First-principles data

Task: estimate the GAM result for Sr2LaTaO6 (R-3, rhombohedral).
Answer: enthalpy of formation -2.70 eV/atom

Task: estimate the r²SCAN result for CaPtAsN (P4/nmm, tetragonal).
Answer: cell volume per atom 17.0 Å³ per atom

Task: estimate the Stillinger-Weber (force field) result for Cd3HgS3Te (Cm).
Answer: GH 30.34 GPa, E_VRH 77.23 GPa, largest normal-mode wavenumber at the simulation cell's Brillouin-zone center 362.6 cm⁻¹, Hill-averaged Poisson ratio 0.273, polycrystalline longitudinal elastic wave velocity vl 4.066 km/s and isotropic aggregate VS 2.273 km/s

Q: What does PET-OMat-S (machine-learned potential) give for MnRhPtAl (F-43m, cubic)?
A: The lowest q = 0 optical phonon frequency ν_opt (minus sign if imaginary) is 135.3 cm⁻¹.